Simulation summary

According to vdW-DF-cx, Al7P3SbAs3 (space group P1) (remark: doubtful: it includes the strain energy of another functional's geometry) has an energy of mixing ΔE_mix (reference states: Al7P3As4 and Al7P3Sb4, both in space group C2) of 6.657 meV/atom.